RPBE//r2SCAN+rVV10 predicts that the reaction O-Y(C5H5)2* + H2O → O-Y(C5H5)(OH)* + CpH (co-reactant's ligand exchange; following O-H* + YCp3 → O-Y(C5H5)2* + CpH; the grafted Y is bonded to one O and one OH of the surface) on α-cristobalite SiO₂(101) surface with 4.9 single silanol groups/nm² (simulation cell of area 1.63 nm²) (remark: r2SCAN+rVV10 missed its lab check on barriers) has an activation barrier (from the adsorbed state) of 0.97 eV, a transition-state energy (relative to the separated reactants) of 0.22 eV and a reverse barrier (from the adsorbed products) of 0.30 eV.
HSE06-D3(BJ)//r2SCAN+rVV10 predicts that the reaction N-H* + SiH3(NiPr2) → N-SiH3* + HNiPr2 (first ligand exchange) on Si(100)-(2×1), with one NH2 and one H on each dimer, and every NH2 on the same side of the row (1.18 nm² cell) (remark: r2SCAN+rVV10 missed its lab check on barriers) has an activation barrier (from the adsorbed state) of 0.82 eV, a transition-state energy (relative to the separated reactants) of 0.31 eV, a reverse barrier (from the adsorbed products) of 1.28 eV and an overall barrier (largest rise from any state to a later one, desorption included) of 0.82 eV.
rev-vdW-DF2//r2SCAN+rVV10 predicts that the reaction P(SiH3)3(g) + Cl* → P(SiH3)2* + SiH3Cl(g) (exchange with a surface group; the two bonds swap partners) at a surface Ge atom on Ge(001)-(2×1)-Cl surface (surface supercell of 2.56 nm²) (remark: not checked against measurements) has an activation barrier (from the adsorbed state) of 0.67 eV, a transition-state energy (relative to the separated reactants) of 0.32 eV and a reverse barrier (from the adsorbed products) of 0.63 eV.
RPBE//r2SCAN+rVV10 gives the etch step (*N)2SiF2 + Cl(g) → (*N)SiClF2 + *N• (Cl• breaking the Si-N back bond, from the Si side; once the site has reacted with 1 HF) on amorphous Si3N4 with 4.3 F and 4.3 NH per nm² (Si site with initial d(Si–F) = 1.58, 1.58 Å and d(Si–N) = 1.73, 1.74 Å, 1.16 nm² supercell) (remark: r2SCAN+rVV10 missed its lab check on barriers; a barrierless path may exist; a higher saddle may lie on the way; a lower path may exist; any barrier to the etchant's arrival is left out; its edge-sharing tetrahedra may be unusually reactive; one patch of a glass that a learned potential made; one site of one small amorphous model; semilocal DFT tends to lower or remove radicals' barriers; the saddle covers only a later part of the step; the surface is metastable, as it has a lower form) an activation barrier (from the adsorbed state) of 0.79 eV.